DFT (r2SCAN) gives SrYFe₂O₅ (I4/mmm) a calculated band gap on the k-point mesh, which may exceed the true gap (0 if below 0.1 eV) of 0.77 eV.
DFT (r2SCAN) gives Na₄Fe₃NiO₈ (R3̄m) a calculated band gap on the k-point mesh, which may exceed the true gap (0 if below 0.1 eV) of 0.00 eV.
DFT (r2SCAN) predicts that Sr5V4O15 (P-3m1) has a calculated band gap on the k-point mesh, which may exceed the true gap (0 if below 0.1 eV) of 1.47 eV.
DFT (r2SCAN) gives CdMnSiO₅ (C2/c) a calculated band gap on the k-point mesh, which may exceed the true gap (0 if below 0.1 eV) of 1.18 eV.